First-principles data

DFT-PBEsol gives a sheet of In4TeSe2S (remark: doubtful: it includes the strain energy of another functional's geometry) an energy of mixing from In4Se3S and In4Te3S as such sheets of 1.300 meV/atom.
DFT-PBEsol gives a neutral Al interstitial in wurtzite AlN (P63mc) (48-atom cell) a largest shift of a host atom of 0.906 Å.
DFT (LDA) gives Si substituting for Ga (site 2 of 2) in In2Ga2Se3Te (P3m1) (1 in 8) (remark: doubtful: it includes the strain energy of another functional's geometry) a substitution energy of 1.4 eV.
DFT-PBE predicts that tetragonal Hf5C2N3 (No. 139) has a density of states within about 0.2 eV of the Fermi level of 0.230 states/eV per atom.
PET-OMat-S (machine-learned potential) gives a (100) slab of tetragonal K2PtH4 (No. 139) (14.2 Å thick layer) a surface energy of 0.2 J/m2.
PET-OMat-S (machine-learned potential) gives Se substituting for I (site 1 of 2) in beta-BiI (C2/m) (1 in 12) (remark: doubtful: it includes the strain energy of another functional's geometry) a substitution energy of 0.5 eV.
DFT-PBE predicts that monoclinic Fe3NiSbAs7 (No. 6) has a volume of 16 Å³/atom.
DFT-PBEsol gives MgZnO2 (P3m1) a formation energy of -2.1 eV/atom.
PET-OMAD-S (machine-learned potential) predicts that a (11-20) slab of rhombohedral SnGe4SeTe4 (No. 160) (8.4 Å thick layer) has a surface energy of 0.3 J/m2.
PBE+D3 gives Se substituting for Cl in rock-salt LiCl (Fm-3m) (1 in 27) a net spin moment of the cell of 1 μB and a largest spin moment on one atom of 0.653 μB.
PBE+D3(BJ) predicts that CaZnF4 (P4/mmm) (remark: doubtful: it includes the strain energy of another functional's geometry) has an energy of mixing from CaF2 and ZnF2 in the Fm-3m structure of 33.76 meV/atom.
DFT (LDA) gives a neutral antimony-on-indium antisite in orthorhombic InGaAsSb (No. 25) (32-atom host supercell) (remark: doubtful) a net spin moment of the cell of 0.268 μB and a largest spin moment on one atom of 0.067 μB.